With r²SCAN, we obtain for an O atom (bonded to 1 In and 3 Zn; 3.63 Å from the defect) at interstitial H (charge +1; as a hydroxyl; nearest metals Ga at 2.4 Å, Ga at 2.5 Å, In at 2.5 Å, In at 2.6 Å and Zn at 3.3 Å) in amorphous InGaZnO4 (remark: such values missed their lab check; a learned potential made the glass) a nuclear quadrupole coupling constant C_Q of ¹⁷O of 1.91 MHz and an EFG asymmetry parameter η of 0.65.